Calculated properties

Formula, Theory, Remark, Result
"Ge0.75Si0.25/Ge0.875Si0.125 heterojunction, strained to Ge0.75Si0.25 (001)", HSE06 with spin–orbit coupling, -, conduction band lineup (second layer measured from the first layer) 0.058 eV; valence band lineup (first layer measured from the second layer) -0.126 eV; computed Eg(first layer) 0.925 eV; computed Eg(second layer) 0.856 eV
LaPO4/4H-SiC heterojunction, r²SCAN with hybrid band edges, a learned potential made the glass; this method failed a lab check: barrier for electrons, electron injection barrier 2.459 eV
CaWO4(001)–Bi(0001) interface, r²SCAN+rVV10, this method failed a lab check: a work of adhesion's change between two substrates, "work of separation (WoS) 0.29 J/m²; min(W_sep, 2γ_metal) 0.29 J/m²; wetting angle 94 degrees"
Fm-3m Pd(110) on Pna21 MgGeN2(010), r²SCAN+rVV10, -, shortest interatomic distance across the interface 2.05 Å; interface dipole potential step ΔV 0.42 eV
"I-42d CuAlSe2(110) on P-4m2 AlInP2(112) [zincblende (110)], fit 2", r²SCAN+rVV10 with HSE06 band edges, not checked against measurements, valence band lineup (film measured from the substrate) -0.02 eV; conduction band lineup (film measured from the substrate) 0.10 eV
"Y3Si5 in contact with Si(110), with Au segregated at the interface", r²SCAN with HSE06 band edges, this method failed its lab check, n-SBH 0.51 eV; p-SBH 0.61 eV
Mo(110) on LiYF4(112) (scheelite structure), r²SCAN+rVV10, -, interface distance d_int 2.02 Å
Pd3Sn in contact with GaSb(110), DFT (r2SCAN), -, interface energy per unit area 0.17 J/m²
GaAs(110)/CuInSe2(110) interface, hybrid DFT (HSE06), this method missed its lab check, conduction band lineup (film measured from the substrate) 0.77 eV
I4/mcm TlSe(110) on R-3m MgAl2Se4(0001), r²SCAN+rVV10 with HSE06 band edges, -, valence band lineup (film measured from the substrate) 0.97 eV; conduction band lineup (film measured from the substrate) -0.46 eV
In0.1875Al0.8125Sb/AlSb on In0.1875Al0.8125Sb(001), HSE06 with spin–orbit coupling, -, conduction band lineup (second layer measured from the first layer) -0.103 eV; valence band lineup (first layer measured from the second layer) 0.041 eV; computed Eg(first layer) 1.482 eV; computed Eg(second layer) 1.420 eV
GdSi on CdSe(000-1), r²SCAN with HSE06 band edges, this method failed a lab check: a barrier's change between two contacts on one III–V crystal; this method failed a lab check: a barrier's change between two nitrides or other such compounds on Si or Ge; 4f levels left out, n-SBH -0.10 eV; p-SBH 1.51 eV
film of Zr2Ni(211) on Mg2Sn(110), r²SCAN+rVV10, this method failed a lab check: work of separation, work of interfacial separation 2.19 J/m²
Ta2Co on H-terminated diamond(001), r²SCAN with HSE06 band edges, this method failed its lab check, n-SBH 4.39 eV; p-SBH 0.90 eV
"Ga0.1875Al0.8125As/AlAs heterojunction, strained to GaAs (001)", HSE06 with spin–orbit coupling, -, conduction band lineup (second layer measured from the first layer) -0.108 eV; valence band lineup (first layer measured from the second layer) 0.112 eV; computed Eg(first layer) 1.967 eV; computed Eg(second layer) 1.971 eV
P-3m1 ZrSe2(0001) on P-3m1 ZrS2(0001), r²SCAN+rVV10 with HSE06 band edges, -, valence band lineup (film measured from the substrate) 1.08 eV; conduction band lineup (film measured from the substrate) 0.26 eV